Within r²SCAN, Sc₂AlN₃ in Pmmm is found to have a CBM effective mass of 0.28 m0.
Cd₃HgS₃Te in Cm was studied in SOGGA11, where its CBM effective mass equals 0.17 m0.
SrAl2O4 in Ama2 was studied in HSE, where its CBM effective mass equals 0.44 m0.
Nb2Se5 in Fdd2 was studied in r²SCAN (remark: doubtful: this method may have relaxed the cell to another structure than the given one), where its CBM effective mass equals 2.27 m0.
In3Al3P2As4 in P3m1 was studied in r²SCAN, where its CBM effective mass equals 0.09 m0.
CsKLi₂Te₂ in P3̄m1 was studied in r2SCAN-L (remark: doubtful: the cell isn't fully relaxed), where its CBM effective mass equals 0.30 m0.
Li4IClBr2 in I-4 was studied in GGA-PBEsol, where its CBM effective mass equals 0.44 m0.
Within MGGAC, Cd₆Zn₂Se₅Te₃ in P3m1 is found to have a CBM effective mass of 0.17 m0.
KSrRhF6 in P312 was studied in AM05 (remark: doubtful), where its CBM effective mass equals 4.46 m0.
Within AM05, RbKBaSnI₆ in R3 is found to have a CBM effective mass of 0.75 m0.
Within r²SCAN, Sr₂BN₂H in R3̄m (remark: doubtful) is found to have a CBM effective mass of 0.48 m0.
Cd₃MgS₂Se₂ in P3m1 was studied in r²SCAN, where its CBM effective mass equals 0.16 m0.
Within GGA-PBEsol, Zn₃STe₂ in Imm2 is found to have a CBM effective mass of 0.11 m0.
Within GGA-PBEsol, MgSc₂SnN₄ in I4̄2m is found to have a CBM effective mass of 0.34 m0.
Li₂HgGeTe₄ in I4̄2m was studied in r²SCAN (remark: doubtful), where its CBM effective mass equals 0.12 m0.
Within GGA-PBEsol, Rb₄HCl₃ in Cmmm is found to have a CBM effective mass of 0.92 m0.